Simulation summary

Within DD-PBE0 on HSE06 geometries, F on O's site next to Lu on Hf's site in monoclinic HfO2 (P21/c) (charge -1, spin 1/2, on the O site with 3 Hf at a mean 2.08 Å, about C1 symmetry, nucleus: Lu with 6 O at 2.14 to 2.32 Å and 1 F at 2.23 Å, part of the defect, 4.22 Å from the atom with the most spin) (remark: the isotropic part lacks core polarization) is found to have an isotropic ¹⁷⁵Lu hyperfine coupling a of -0.20 MHz and an axial ¹⁷⁵Lu hyperfine coupling b (A∥ = a + 2b) of 0.14 MHz.